Computed values

We ran GGA-PBE on β-copper pyrophosphate (under 12 GPa) and found that its density of states within about 0.4 eV of the Fermi level is 0.481 states/eV per atom and its largest spin moment on one atom is 0.000 μB.
We ran r²SCAN on Ni3O4 in Fd-3m (+3% biaxial strain in the (001) plane) and found that its density of states within about 0.4 eV of the Fermi level is 0.645 states/eV per atom, its energy relative to the unstrained cell is 10.32 meV/atom and its mean in-plane stress, positive in tension is 5.341 GPa.
When NbSi6C7 in R3m (+2% biaxial (0001) strain at constant perpendicular cell length) is calculated with GGA-PBE, the density of states within about 0.4 eV of the Fermi level is 0.172 states/eV per atom, the energy relative to the unstrained cell is 14.17 meV/atom and the mean in-plane stress, positive in tension is 9.810 GPa.
We ran LDA on ordered W0.75Mo0.25Te2 in Pm and found that its density of states within about 0.4 eV of the Fermi level is 0.318 states/eV per atom.
We ran r²SCAN on the hafnium niobium nitride HfNb5N6 in R32 and found that its density of states within about 0.4 eV of the Fermi level is 0.267 states/eV per atom.
When Si6C5Ge in P3m1 (under 3 GPa) is calculated with rev-vdW-DF2, the density of states within about 0.4 eV of the Fermi level is 0.140 states/eV per atom.
When EuSn3 in P4/mmm is calculated with optB88-vdW+U, the density of states within about 0.4 eV of the Fermi level is 0.411 states/eV per atom and the largest spin moment on one atom is 6.717 μB.
When Ti6CN5 in C2/m ((100)-plane biaxial strain: +2%) is calculated with GGA-PBE, the density of states within about 0.4 eV of the Fermi level is 0.373 states/eV per atom.
We ran GGA-PBE on the ruthenium cobalt nickel silicide RuCoNi2Si8 in Cm (+3% [100] uniaxial strain, lateral dimensions fixed) and found that its density of states within about 0.4 eV of the Fermi level is 0.288 states/eV per atom.
When intermetallic Fe3Co4PtNi4 in Pmm2 is calculated with r²SCAN, the density of states within about 0.4 eV of the Fermi level is 0.627 states/eV per atom, the spin polarisation near the Fermi level is -55.17 % and the largest spin moment on one atom is 3.073 μB.
When the tantalum niobium nitride Ta2NbN3 in P-6m2 is calculated with GGA-PBEsol, the density of states within about 0.4 eV of the Fermi level is 0.085 states/eV per atom and the energy relative to the Imm2 order with 50% unlike pairs is 0.419 meV/atom.
When CoAl2 in C2/c (on the lattice of CoIn2) is calculated with GGA-PBE (remark: doubtful), the density of states within about 0.4 eV of the Fermi level is 0.742 states/eV per atom.